Calculated properties

Calculations on V migration by the interstitial mechanism in WN in Pm-3m with RPBE on r2SCAN geometries yield a magnetic moment of V (in the lowest state) of 0.51 μB.
Calculations on V migration by the interstitial mechanism in NiSi in Pnma (axes b < a < c) with PBEsol on r2SCAN geometries yield a magnetic moment of V (at the transition state) of 0.08 μB.
With optB86b-vdW on r2SCAN geometries, we obtain for V migration by the interstitial mechanism in Ti5Si3 in P63/mcm a magnetic moment of V (at the transition state) of 0 μB.
With PBEsol on r2SCAN geometries, we obtain for nickel-site vanadium in Ni2Si in Pnma (the lowest of the inequivalent sites) a magnetic moment of V of 0.37 μB.